Simulation summary

According to r2SCAN ΔSCF on r2SCAN+rVV10 geometries, a Xe atom (no bond to the surface) of reacted XeF2 (split into Xe (with no bond to the surface) and 2 × F (on Al)) on non-crystalline Al2O3 carrying 7.2 fluorine atoms per nm² of surface (coverage 0.90 per nm²) (remark: its lab check passed, but had no case like this; one small patch, and a learned potential made the glass; the surface is metastable, as it has a lower form; other products may be lower) has a BE(Xe 3d5/2) relative to E_vac of the surface prior to adsorption (single-line experimental calibration) of 675.88 eV.

According to r2SCAN ΔSCF on r2SCAN+rVV10 geometries, a Xe atom (no bond to the surface) of reacted XeF2 (split into Xe (with no bond to the surface), CH3F (with CH3 from the slab, with no bond to the surface) and F (on Si)) on amorphous SiO2 surface with Si-CH3 species at an areal density of 4.1 nm⁻² (coverage 0.69 per nm²) (remark: its lab check passed, but had no case like this; one small patch, and a learned potential made the glass; other products may be lower) has a BE(Xe 3d5/2) relative to E_vac of the surface prior to adsorption (single-line experimental calibration) of 675.17 eV.

According to r2SCAN ΔSCF on r2SCAN+rVV10 geometries, a Xe atom (bonded to Zr of the surface) of reacted XeF2 (split into Xe (on Zr) and 2 × F (on Zr)) on pristine monoclinic ZrO2(-111) (coverage 0.75 per nm²) (remark: its lab check passed, but had no case like this; other products may be lower) has a BE(Xe 3d5/2) relative to E_vac of the surface prior to adsorption (single-line experimental calibration) of 675.72 eV.

According to PBEsol ΔSCF on r2SCAN+rVV10 geometries, a Xe atom (no bond to the surface) of reacted XeF2 (split into Xe (with no bond to the surface) and 2 × F (on Si)) on hydrogen-terminated silicon (110) with one hydrogen atom on each outermost silicon atom (coverage 0.80 per nm²) (remark: its lab check passed, but had no case like this; other products may be lower) has a BE(Xe 3d5/2) relative to E_vac of the surface prior to adsorption (single-line experimental calibration) of 675.03 eV.